First-principles data

Q: What does HSE06 give for interstitial hydrogen next to an indium atom occupying a hafnium lattice site in monoclinic HfO2 [P2_1/c, No. 14] (minimum-energy configuration at every charge state) (remark: not checked against measurements)?
A: The relaxation volume in charge state +1 with the Fermi level at the valence band maximum is 4.8 Å³ and the charge-state +1 relaxation volume, Fermi level pinned to the conduction band edge is 4.9 Å³.

Task: estimate the r2SCAN result for a substitutional nitrogen dopant next to a substitutional germanium dopant in diamond (C) (minimum-energy configuration at every charge state).
Answer: relaxation volume in charge state +1 with the Fermi level at the valence band maximum 10.6 Å³, charge-state +1 relaxation volume, Fermi level pinned to the conduction band edge 11.5 Å³, gradient of formation energy against tensile biaxial strain, (001) plane, charge +1, p-type limit (E_F at VBM) -535 meV/%, lowest slope of formation energy vs. tensile strain among defect orientations, uniaxial stress along [110], charge +1, Fermi level at the valence band maximum -275 meV/% and upper limit over orientations of the formation energy vs. tensile strain slope, uniaxial stress along [110], charge +1, Fermi energy at the valence band edge -253 meV/%

Task: estimate the HSE06 result for an oxygen vacancy next to a lanthanum atom occupying an aluminum lattice site in α-Al2O3 [R-3c, No. 167] (minimum-energy configuration at every charge state) (remark: not checked against measurements).
Answer: relaxation volume in charge state +2 with the Fermi level at the valence band maximum 15.6 Å³, charge-state +2 relaxation volume, Fermi level pinned to the conduction band edge 32.0 Å³, gradient of formation energy against tensile biaxial strain, (001) plane, charge +2, p-type limit (E_F at VBM) -116 meV/%, lowest slope of formation energy vs. tensile strain among defect orientations, uniaxial stress along [100], charge +2, Fermi level at the valence band maximum -62 meV/% and upper limit over orientations of the formation energy vs. tensile strain slope, uniaxial stress along [100], charge +2, Fermi energy at the valence band edge -13 meV/%

Q: What does r2SCAN give for a nitrogen vacancy next to a beryllium atom occupying an aluminum lattice site in 2H-AlN (minimum-energy configuration at every charge state) (remark: not checked against measurements)?
A: The Ω_rel at q = 0 is -4.8 Å³, the dE_f/dε for biaxial strain in the (001) plane, tension positive, q = 0 is 64 meV/%, the dE_f/dε for uniaxial stress ∥ [100] (ε > 0 in tension, q = 0, min. over orientations) is -1 meV/% and the strain derivative of the defect formation energy for uniaxial stress along [100] (tensile strain positive), charge state 0, maximum over defect orientations is 69 meV/%.

Q: What does DD-r2SCAN give for interstitial lithium next to a gallium-on-arsenic antisite in ZB GaAs (minimum-energy configuration at every charge state) (remark: the spin is unsure)?
A: The relaxation volume in charge state +1 with the Fermi level at the valence band maximum is 14.0 Å³, the charge-state +1 relaxation volume, Fermi level pinned to the conduction band edge is 32.3 Å³, the biaxial strain coefficient of the defect formation energy ((001) plane, tensile positive), lowest value over all orientations, charge state +1, Fermi energy at the valence-band edge is -100 meV/%, the maximum dE_f/dε over defect orientations for biaxial tensile strain in the (001) plane, q = +1, E_F at the VBM is -62 meV/%, the lowest slope of formation energy vs. tensile strain among defect orientations, uniaxial stress along [110], charge +1, Fermi level at the valence band maximum is -70 meV/% and the upper limit over orientations of the formation energy vs. tensile strain slope, uniaxial stress along [110], charge +1, Fermi energy at the valence band edge is 9 meV/%.

Q: What does DD-r2SCAN give for interstitial nitrogen next to interstitial carbon in 4H-SiC (minimum-energy configuration at every charge state) (remark: not checked against measurements)?
A: The relaxation volume in charge state -1 with the Fermi level at the valence band maximum is 19.7 Å³, the charge-state -1 relaxation volume, Fermi level pinned to the conduction band edge is 19.2 Å³, the gradient of formation energy against tensile biaxial strain, (001) plane, charge -1, p-type limit (E_F at VBM) is -561 meV/%, the lowest slope of formation energy vs. tensile strain among defect orientations, uniaxial stress along [100], charge -1, Fermi level at the valence band maximum is -429 meV/% and the upper limit over orientations of the formation energy vs. tensile strain slope, uniaxial stress along [100], charge -1, Fermi energy at the valence band edge is -94 meV/%.

Task: estimate the HSE06 result for interstitial nickel next to a substitutional sulfur dopant in diamond cubic Si (minimum-energy configuration at every charge state).
Answer: relaxation volume in charge state +2 with the Fermi level at the valence band maximum 6.9 Å³, charge-state +2 relaxation volume, Fermi level pinned to the conduction band edge 1.2 Å³, biaxial strain coefficient of the defect formation energy ((001) plane, tensile positive), lowest value over all orientations, charge state +2, Fermi energy at the valence-band edge -65 meV/%, maximum dE_f/dε over defect orientations for biaxial tensile strain in the (001) plane, q = +2, E_F at the VBM -33 meV/%, lowest slope of formation energy vs. tensile strain among defect orientations, uniaxial stress along [110], charge +2, Fermi level at the valence band maximum -56 meV/% and upper limit over orientations of the formation energy vs. tensile strain slope, uniaxial stress along [110], charge +2, Fermi energy at the valence band edge -6 meV/%

Task: estimate the r2SCAN result for a substitutional selenium dopant in diamond-cubic Ge [Fd-3m, No. 227] (minimum-energy configuration at every charge state).
Answer: Ω_rel at q = 0 15.9 Å³, dE_f/dε for biaxial strain in the (001) plane, tension positive, q = 0 -93 meV/% and dE_f/dε (uniaxial stress ∥ [110], tensile ε > 0, q = 0) -45 meV/%